| Formula | Space group | Case | Method | Effective elastic constant of the slowest sound wave at a biaxial strain of 14% [GPa] | Effective elastic constant of the slowest sound wave at a biaxial strain of 22% [GPa] | Effective elastic constant of the slowest sound wave at a biaxial strain of 24% [GPa] |
|---|---|---|---|---|---|---|
| SiO2 | P3121 | α-quartz structure, in biaxial tension in (11-20), equal strains in the plane, free along its normal | DFT-r2SCAN | 36.8 | 25.4 | 21.2 |